Calculated properties

## Sr₂TiVO₆ (C2/m)
r2SCAN+U results
V_zz(Sr): -0.96 ×10²¹ V/m²
η_Q(Sr): 0.27
Sr quadrupolar coupling magnitude: 7.09 MHz
max. NQR freq. (Sr): 1.18 MHz
V_zz(Ti): -1.18 ×10²¹ V/m²
η_Q(Ti): 0.25

## Y₂OS (P4/nmm)
DFT-r2SCAN results
V_zz(O): 1.24 ×10²¹ V/m²
η_Q(O): 0.00
O quadrupolar coupling magnitude: 0.767 MHz
max. NQR freq. (O): 0.230 MHz
V_zz(S): 1.29 ×10²¹ V/m²
η_Q(S): 0.00

## aluminum diboride (AlB₂) (P6/mmm)
DFT-r2SCAN results
V_zz(Al): 0.24 ×10²¹ V/m²
η_Q(Al): 0.00
Al quadrupolar coupling magnitude: 0.836 MHz
max. NQR freq. (Al): 0.251 MHz
V_zz(B): 0.97 ×10²¹ V/m²
η_Q(B): 0.00

## Mn₅Ge₂ (Ibam)
DFT-r2SCAN results
V_zz(Ge): -1.83 ×10²¹ V/m²
η_Q(Ge): 0.52
Ge quadrupolar coupling magnitude: 8.67 MHz
max. NQR freq. (Ge): 1.41 MHz

## Y₅Sn₃P (P6₃/mcm)
DFT-r2SCAN results
V_zz(Sn): 11.3 ×10²¹ V/m²
η_Q(Sn): 0.04
V_zz(P): -1.30 ×10²¹ V/m²
η_Q(P): 0.00

## BiMgIn₂O₆ (R3)
DFT-r2SCAN results
V_zz(Bi): 7.69 ×10²¹ V/m²
η_Q(Bi): 0.00
Bi quadrupolar coupling magnitude: 78.4 MHz
max. NQR freq. (Bi): 13.1 MHz
V_zz(Mg): 0.45 ×10²¹ V/m²
η_Q(Mg): 0.00

## Na₁₄Zn₂S₉ (P3̄)
DFT-r2SCAN results
V_zz(Zn): -0.50 ×10²¹ V/m²
η_Q(Zn): 0.00
Zn quadrupolar coupling magnitude: 1.46 MHz
max. NQR freq. (Zn): 0.439 MHz

## V₂CrRh₅ (Pbam)
DFT-r2SCAN results
V_zz(V): -0.77 ×10²¹ V/m²
η_Q(V): 0.09
V quadrupolar coupling magnitude: 0.973 MHz
max. NQR freq. (V): 0.208 MHz
V_zz(Cr): 1.75 ×10²¹ V/m²
η_Q(Cr): 0.74

## LaY2MgCo (P4/mmm)
DFT-r2SCAN results
V_zz(La): 12.6 ×10²¹ V/m²
η_Q(La): 0.00
La quadrupolar coupling magnitude: 62.7 MHz
max. NQR freq. (La): 13.4 MHz
V_zz(Y): -9.16 ×10²¹ V/m²
η_Q(Y): 0.38

## Rb₂BaMnI₆ (R3̄)
r2SCAN+U+rVV10 results
V_zz(Rb): 1.92 ×10²¹ V/m²
η_Q(Rb): 0.00
Rb quadrupolar coupling magnitude: 6.20 MHz
max. NQR freq. (Rb): 3.10 MHz
V_zz(Ba): 3.80 ×10²¹ V/m²
η_Q(Ba): 0.00

## AgCu2NiCl6 (P-1)
r2SCAN+U results
V_zz(Ag): -1.73 ×10²¹ V/m²
η_Q(Ag): 0.98
V_zz(Cu): 2.02 ×10²¹ V/m²
η_Q(Cu): 0.38
Cu quadrupolar coupling magnitude: 10.7 MHz
max. NQR freq. (Cu): 5.49 MHz

## Sr₂Au₂Al (Fdd2)
DFT-r2SCAN results
V_zz(Sr): -4.68 ×10²¹ V/m²
η_Q(Sr): 0.84
Sr quadrupolar coupling magnitude: 34.5 MHz
max. NQR freq. (Sr): 5.40 MHz
V_zz(Al): -1.44 ×10²¹ V/m²
η_Q(Al): 0.95

## Y₅GaSe₅ (C2/m)
r2SCAN+rVV10 results
V_zz(Ga): -1.12 ×10²¹ V/m²
η_Q(Ga): 0.34
Ga quadrupolar coupling magnitude: 4.61 MHz
max. NQR freq. (Ga): 2.35 MHz

## Ti₃Mn₂Pt (P4/mmm)
DFT-r2SCAN results
V_zz(Mn): 1.95 ×10²¹ V/m²
η_Q(Mn): 0.00
Mn quadrupolar coupling magnitude: 15.5 MHz
max. NQR freq. (Mn): 4.66 MHz

## SrEuAg₂S₂F₂ (P4mm)
DFT-r2SCAN results
V_zz(Eu): 5.55 ×10²¹ V/m²
η_Q(Eu): 0.00
Eu quadrupolar coupling magnitude: 121 MHz
max. NQR freq. (Eu): 36.3 MHz
V_zz(F): -0.93 ×10²¹ V/m²
η_Q(F): 0.50

## LiHfF₅ (C2/c)
DFT-r2SCAN results
V_zz(Li): -0.09 ×10²¹ V/m²
η_Q(Li): 0.39
Li quadrupolar coupling magnitude: 0.087 MHz
max. NQR freq. (Li): 0.045 MHz
V_zz(Hf): 34.6 ×10²¹ V/m²
η_Q(Hf): 0.12

## Y₃Mg₃Ag₂Zn (P6̄2m)
DFT-r2SCAN results
V_zz(Y): 3.02 ×10²¹ V/m²
η_Q(Y): 0.15
V_zz(Mg): 0.42 ×10²¹ V/m²
η_Q(Mg): 0.36
Mg quadrupolar coupling magnitude: 2.01 MHz
max. NQR freq. (Mg): 0.588 MHz

## Sc₄P₃ (I4̄3d)
DFT-r2SCAN results
V_zz(Sc): -0.41 ×10²¹ V/m²
η_Q(Sc): 0.00
Sc quadrupolar coupling magnitude: 2.17 MHz
max. NQR freq. (Sc): 0.465 MHz
V_zz(P): 3.05 ×10²¹ V/m²
η_Q(P): 0.00

## Hg₂VO₃(PO₄) (Cm)
DFT-r2SCAN results
V_zz(V): 4.20 ×10²¹ V/m²
η_Q(V): 0.28
V quadrupolar coupling magnitude: 5.28 MHz
max. NQR freq. (V): 1.12 MHz
V_zz(P): 3.92 ×10²¹ V/m²
η_Q(P): 0.09

## Na₃In(PO₄)₂ (C2/m)
DFT-r2SCAN results
V_zz(In): -4.36 ×10²¹ V/m²
η_Q(In): 0.60
In quadrupolar coupling magnitude: 81.3 MHz
max. NQR freq. (In): 13.1 MHz
V_zz(P): -2.21 ×10²¹ V/m²
η_Q(P): 0.26

## KNaReH9 (Pnma)
DFT-r2SCAN results
V_zz(K): 0.52 ×10²¹ V/m²
η_Q(K): 0.59
K quadrupolar coupling magnitude: 0.759 MHz
max. NQR freq. (K): 0.401 MHz
V_zz(Na): -0.25 ×10²¹ V/m²
η_Q(Na): 0.32

## Mg₃Rh₂Si (Fd3̄m)
DFT-r2SCAN results
V_zz(Si): -2.50 ×10²¹ V/m²
η_Q(Si): 0.00

## W₂MoTe₄Se₂ (P3m1)
r2SCAN+rVV10 results
V_zz(Mo): -8.88 ×10²¹ V/m²
η_Q(Mo): 0.00
Mo quadrupolar coupling magnitude: 4.73 MHz
max. NQR freq. (Mo): 1.42 MHz

## LiCa₂LaTe₄ (P2/m)
r2SCAN+rVV10 results
V_zz(Li): 0.017 ×10²¹ V/m²
η_Q(Li): 0.28
Li quadrupolar coupling magnitude: 0.016 MHz
max. NQR freq. (Li): 0.008 MHz
V_zz(La): -4.62 ×10²¹ V/m²
η_Q(La): 0.06

## Rb₃Mn₂F₇ (I4/mmm)
r2SCAN+U results
V_zz(Mn): -0.83 ×10²¹ V/m²
η_Q(Mn): 0.00
Mn quadrupolar coupling magnitude: 6.62 MHz
max. NQR freq. (Mn): 1.98 MHz

## Ca₂YIn₃ (P4/mmm)
DFT-r2SCAN results
V_zz(Ca): -0.28 ×10²¹ V/m²
η_Q(Ca): 0.00
Ca quadrupolar coupling magnitude: 0.274 MHz
max. NQR freq. (Ca): 0.059 MHz
V_zz(Y): 3.30 ×10²¹ V/m²
η_Q(Y): 0.00

## HfRhCuZn (I4̄m2)
DFT-r2SCAN results
V_zz(Hf): 1.38 ×10²¹ V/m²
η_Q(Hf): 0.00
Hf quadrupolar coupling magnitude: 113 MHz
max. NQR freq. (Hf): 24.2 MHz
V_zz(Rh): -7.32 ×10²¹ V/m²
η_Q(Rh): 0.00

## TaMnB3 (Cmcm)
DFT-r2SCAN results
V_zz(Ta): 8.86 ×10²¹ V/m²
η_Q(Ta): 0.65
Ta quadrupolar coupling magnitude: 679 MHz
max. NQR freq. (Ta): 139 MHz
V_zz(Mn): -3.14 ×10²¹ V/m²
η_Q(Mn): 0.40

## Ti₃VFe₂ (P4/mmm)
DFT-r2SCAN results
V_zz(V): 4.64 ×10²¹ V/m²
η_Q(V): 0.00
V quadrupolar coupling magnitude: 5.84 MHz
max. NQR freq. (V): 1.25 MHz
V_zz(Fe): -1.77 ×10²¹ V/m²
η_Q(Fe): 0.00

## ZnCrF₅ (P2₁/c)
r2SCAN+U results
V_zz(Zn): 6.33 ×10²¹ V/m²
η_Q(Zn): 0.96
Zn quadrupolar coupling magnitude: 18.7 MHz
max. NQR freq. (Zn): 4.97 MHz
V_zz(Cr): 2.73 ×10²¹ V/m²
η_Q(Cr): 0.31

## Sr₃Ru₄Ge₄ (I4̄3m)
DFT-r2SCAN results
V_zz(Sr): -14.1 ×10²¹ V/m²
η_Q(Sr): 0.00
Sr quadrupolar coupling magnitude: 104 MHz
max. NQR freq. (Sr): 17.3 MHz
V_zz(Ru): -3.67 ×10²¹ V/m²
η_Q(Ru): 0.00

## MgCd(AsO₄)F (C2/c)
DFT-r2SCAN results
V_zz(Mg): 0.96 ×10²¹ V/m²
η_Q(Mg): 0.86
Mg quadrupolar coupling magnitude: 4.62 MHz
max. NQR freq. (Mg): 1.25 MHz
V_zz(Cd): 13.4 ×10²¹ V/m²
η_Q(Cd): 0.09